Computed values

| Formula | Space group | System | Method | Remark | Calculated energy gap [eV] | experimental value |
|---|---|---|---|---|---|---|
| Sr4AgAsSeS2 | P6_3/mmc, no. 194 | - | HSE | - | 0.96 | - |
| BaAcMgFeO5 | P4mm | - | HSE | - | 3.44 | - |
| Th5Bi3 | P63/mcm | - | HSE | - | 0.00 | - |
| Ac3Pd4H12 | Im-3m, no. 229 | - | r²SCAN | - | 0.00 | - |
| tin(II) oxide | Pca2_1, no. 29 | - | r2SCAN+rVV10 | - | 1.87 | SnO (P4/nmm): band gap 0.7 eV (indirect, optical absorption) |
| K4TlVMo2O12 | P-1, no. 2 | - | HSE | - | 4.02 | - |
| Sr3P2O | R-3c, no. 167 | - | HSE | - | 2.02 | - |
| NaGaTe2 | Fdd2, no. 43 | - | r2SCAN+rVV10 | - | 2.01 | - |
| Na2Ho2SnGe3Te8 | Pm | - | HSE | 4f levels left out | 0.98 | - |
| RbSbTe2 | I-4m2, no. 119 | - | r2SCAN+rVV10 | - | 1.26 | - |
| α-Fe2O3 | R-3c | - | HSE | - | 3.43 | band gap 2.3 eV |
| Cu2In2O5 | Pna2_1, no. 33 | - | HSE | - | 2.48 | - |
| HfH2TeO6 | P1, no. 1 | - | HSE | - | 4.76 | - |
| Ba2BiRhO5 | Cmcm, no. 63 | - | HSE | - | 1.03 | - |
| wolframite-type magnesium wolframate | P2/c, no. 13 | - | HSE | - | 4.86 | band gap 4.06 eV (wolframite, direct, optical absorption) |
| LuCuO2 | R-3m | - | HSE | - | 3.85 | - |
| TlIn2(BO3)3 | P-3c1, no. 165 | - | DD-r2SCANH with spin-orbit coupling | - | 4.82 | - |
| CsTa3S6 | P6_3/mcm, no. 193 | - | r²SCAN | - | 0.00 | - |
| Ga12BiAs11 | P3m1, no. 156 | start: r²SCAN | GW (G₀W₀@r2SCAN) | - | 0.83 | - |
| Zn3BeTe4 | R3m, no. 160 | - | DD-r2SCANH with spin-orbit coupling | - | 2.65 | - |
| ZnV7O16 | P-4, no. 81 | - | r2SCAN+U | - | 0.59 | - |
| CuAl2-type dichromium boride | - | - | r²SCAN | - | 0.00 | band gap 0 eV (tetragonal, metallic, no gap) |
| LaInPb6 | Fm-3m, no. 225 | - | r²SCAN | - | 0.00 | - |
| GeMoS2Cl4 | P312 | - | HSE | - | 2.16 | - |